## low-density amorphous InGaZnO4 (4.75 g/cm³), Zn atom (bonded to 3 O; 3.62 Å from the defect) at an O vacancy holding one H (charge +1; as H on metal; the missing O was bonded to 3 In; nearest metals In at 2.0 Å, In at 2.2 Å, In at 2.3 Å, Ga at 3.2 Å and Zn at 3.6 Å)
r²SCAN results
remark: such values missed their lab check; a learned potential made the glass
⁶⁷Zn quadrupole coupling C_Q (eQV_zz/h): 50.4 MHz
asymmetry parameter of the nuclear quadrupole interaction: 0.71

## gaseous GaCpMe2, name: (cyclopentadienyl)dimethylgallium
binary-encounter-Bethe (BEB) theory on Hartree-Fock orbitals with an ωB97M-V threshold results
remark: not checked against measurements
maximum of the total ionization cross section σ_ion(E) for electron collisions: 20.0 Å²
electron energy at the ionization cross section maximum: 72 eV

## gas-phase dissociative electron attachment e⁻ + MoO2(acac) → MoO(acac)⁻ + O, acac: acetylacetonato
PBE0-D3(BJ)//ωB97X-D3(BJ) results
remark: not checked against measurements
thermodynamic threshold (T = 0 K): 5.35 eV

## a-In–Ga–Zn–O with cation ratio In:Ga:Zn = 1:3:2, In atom (neighbours O at 2.03, 2.03, 2.04 and 2.09 Å; nearest metal Zn at 2.91 Å; 4.6 Å from the defect) at an O vacancy (charge +1; the missing O was bonded to 2 Ga and 1 Zn; nearest metals Ga at 1.9 Å, Ga at 1.9 Å, Zn at 2.8 Å, Ga at 3.2 Å and Ga at 3.3 Å)
LAK on r2SCAN geometries results
remark: a learned potential made the glass; this form is never the stable one in HSE06
s-like net spin within the atom's PAW radius: 0.001 electrons
α minus β p-electron population in the atom's PAW sphere: 0.004 electrons
local d spin magnetization in the PAW sphere: 0.001 electrons

## β-Si3N4(10-10) with 6.0 × 10¹⁴ Cl atoms/cm² adsorbed on the previously clean surface, 1.32 nm² surface cell
RPBE//r2SCAN+rVV10 results
remark: a rebuilt layer, which a real surface needn't reach
vacuum level shift relative to the unmodified surface, referenced to the electrostatic potential deep in the slab: 0.13 eV

## an isolated pair of neutral K and Y atoms, lowest electronic state found, head-on collision, by centre-of-mass energy
scalar-relativistic r2SCAN results
remark: not checked against measurements
apsis of the collision at 1000 eV: 0.553 angstrom
apsis of the collision at 3000 eV: 0.3793 angstrom

## the reaction SiClF3* → SiF3* + Cl* on Si-terminated CoSi2(111)
harmonic transition-state theory on rev-vdW-DF2 results
remark: this method missed its lab check on barriers
log10 of the forward rate coefficient in s⁻¹ at 200 °C: 2.1
log10 of the forward rate coefficient in s⁻¹ at 300 °C: 3.8
log10 of the forward rate coefficient in s⁻¹ at 400 °C: 5.1
log₁₀(k_−1/s⁻¹), reverse step, per site with θ = 1 for each reacting adsorbate, T = 300 °C: -2.3
log10 of the reactive sticking coefficient at 300 °C: -9.9

## H2 adsorbed on Rh(111) precovered with 2.5 (Cp) per nm², 1.57 nm² cell
r2SCAN+rVV10//rev-vdW-DF2 results
remark: the same calculation in rev-vdW-DF2 missed its lab check on clean surfaces; an adsorbed state may be short-lived; the slab's lower magnetic state isn't used
adsorbate binding energy (negative = attractive): -0.41 eV